Task: estimate the PET-OMat-S (machine-learned potential) result for Ca2Cd2SiGe (Imma).
Answer: formation energy -0.4 eV per atom

Q: What does DD-r²SCANH give for β-aluminum titanate?
A: The theoretical smallest direct gap is 6.181 eV.

Q: What does r²SCAN+D3(BJ) give for Ti2SiPTe2 (P-4m2, No. 115) (cell parameters taken from Hf2SiPTe2)?
A: The mean distance to the nearest neighbour is 2.697 Å and the mean distance from the Ti site to its 8 nearest neighbours is 2.760 Å.

Task: estimate the DFT (LDA) result for YAgOS (R-3m, No. 166).
Answer: electron effective mass 0.41 electron masses

Task: estimate the DFT-r2SCAN result for quaternary Heusler CrFeCoGa (F-43m, No. 216) (remark: doubtful: the cells may be in different spin or electronic states, so their differences needn't come from the stated change; without LO-TO splitting).
Answer: highest zone-center phonon 287 cm⁻¹

Task: estimate the PET-MAD-S 1.6 (machine-learned potential) result for Ti4Al3 (P6/mmm, No. 191).
Answer: volume 16 Å³ per atom

Q: What does DFT-r2SCAN give for RbLaTl2I6 (R3, No. 146) (remark: without LO-TO splitting)?
A: The highest zone-center phonon is 126 cm⁻¹.

Q: What does DFT-r2SCAN give for Sc8Zr2LiZn (I4/mmm, No. 139) (remark: without LO-TO splitting)?
A: The highest zone-center phonon is 375 cm⁻¹.

Task: estimate the PET-OMAD-S (machine-learned potential) result for Cu2SnS2Se (Imm2, No. 44) (remark: without LO-TO splitting).
Answer: highest zone-center phonon 330 cm⁻¹

Task: estimate the DFT-PBEsol result for GaAl3P2Sb2 (P-4m2, No. 115) (uniaxial strain ε = -1% along [001]) (remark: doubtful).
Answer: static dielectric constant 13

Q: What does TPSS give for Ni4ZnAl3 (P4/mmm) (remark: doubtful: it includes the strain energy of another functional's geometry)?
A: The formation energy is -0.6 eV per atom.

Q: What does DFT-PBEsol give for BaAgBr6 (R-3m)?
A: The density is 4.968 g/cm³, the mean distance to the nearest neighbour is 2.688 Å, the lattice constant a is 10.26 Å, the lattice constant c is 7.975 Å and the mean distance from the Br site to its first shell of neighbours is 2.606 Å.

Q: What does DFT (LDA) give for Ti6IrBi (Pm-3, No. 200) (biaxial ε_∥ = +1.5%, (001) plane)?
A: The theoretical band gap is 0.0 eV.

Task: estimate the DFT-r2SCAN result for ordered MgSe0.4Te0.6 (I-4m2, No. 119).
Answer: lowest optical phonon at the zone centre (negative if imaginary) 42.51 cm⁻¹, mean electronic relative permittivity 4.738, long-wavelength refractive index (mean over directions) 2.177 and birefringence (extraordinary less ordinary index) 0.003

Q: What does GAM give for Cu6InSn (P-6m2, No. 187) (cell parameters taken from Ni6InSn)?
A: The density of states within about 0.2 eV of the Fermi level is 0.282 states/eV per atom.

Q: What does DFT-HSE06 give for ZrRuPtZn (Pmmm, No. 47)?
A: The volume is 16 Å³ per atom.

Task: estimate the DFT-PBEsol result for YRu2B2 (I4/mmm, No. 139).
Answer: density 7.269 g/cm³, mean distance to the nearest neighbour 2.280 Å, lattice constant a 3.941 Å, lattice constant c 9.195 Å and mean distance from the Y site to its 18 nearest neighbours 3.105 Å

Q: What does MACE-MPA-0 (machine-learned potential) give for Mn2OsSi (Pmmm, No. 47) (remark: without LO-TO splitting)?
A: The highest zone-center phonon is 321 cm⁻¹.

Q: What does DFT-PBEsol give for Nb2VC3 (P4/mmm, No. 123)?
A: The volume is 10 Å³ per atom.

Q: What does revPBE0 give for Ag2ZnSiO4 (Pc, No. 7) (biaxial ε_∥ = -1.5%, (001) plane)?
A: The theoretical band gap is 3.0 eV.

Q: What does PET-OMAD-S (machine-learned potential) give for Ta9Sn2Pb (C2/m, No. 12) (-3.6% (100) biaxial strain, out-of-plane dimension fixed) (remark: without LO-TO splitting)?
A: The highest zone-center phonon is 242 cm⁻¹.

Q: What does MACE-MPA-0 (machine-learned potential) give for Y2Pd4AlGa3 (Amm2, No. 38)?
A: The shear modulus (Hill average) is 21.75 GPa, the Young's modulus (Hill average) is 59.92 GPa, the Poisson's ratio (Hill average) is 0.378, the longitudinal speed of sound in a polycrystal is 3.862 km/s, the transverse speed of sound in a polycrystal is 1.712 km/s and the elastic Debye temperature is 216.4 K.

Task: estimate the rVV10 result for LiZnCl3 (Cmc21, No. 36).
Answer: theoretical smallest direct gap 3.919 eV

Q: What does DFT (LDA) give for ScCu4Cd (F-43m, No. 216) (biaxial ε_∥ = +2.4%, (110) plane)?
A: The density of states within about 0.2 eV of the Fermi level is 0.496 states/eV per atom, the energy relative to the unstrained cell is 12.12 meV/atom and the mean in-plane stress, positive in tension is 5.621 GPa.

Q: What does DFT-r2SCAN give for Ti4S5 (I4/m, No. 87)?
A: The volume is 16 Å³ per atom.

Q: What does SCAN+rVV10 give for ScGaAu2O6 (P2/m)?
A: The formation energy is -1.6 eV per atom.

Q: What does DFT (LDA) give for MgCdHg4Te6 (P3m1, No. 156)?
A: The volume is 34 Å³ per atom.

Task: estimate the DFT-PBEsol result for ordered Mg0.75Cd0.25O (Pmmm, No. 47).
Answer: volume 10 Å³ per atom

Q: What does SevenNet-l3i5 (machine-learned potential) give for BeZn2S3 (P3m1, No. 156) (remark: without LO-TO splitting)?
A: The highest zone-center phonon is 564 cm⁻¹.

Task: estimate the PET-MAD-S 1.6 (machine-learned potential) result for InGa4P4Sb (R3m, No. 160).
Answer: shear modulus (Hill average) 38.44 GPa, Young's modulus (Hill average) 97.10 GPa, elastic constant C11 125.1 GPa, elastic constant C12 41.56 GPa, elastic constant C13 34.58 GPa and elastic constant C33 143.7 GPa

Task: estimate the vdW-DF2 result for In2GaTe3 (P-3m1, No. 164) (biaxial ε_∥ = +2%, (0001) plane).
Answer: density of states within about 0.2 eV of the Fermi level 0.515 states/eV per atom and mean in-plane stress, positive in tension 0.903 GPa

Q: What does DFT (LDA) give for ScPd2Zn3 (P6/mmm)?
A: The formation energy is -0.6 eV per atom.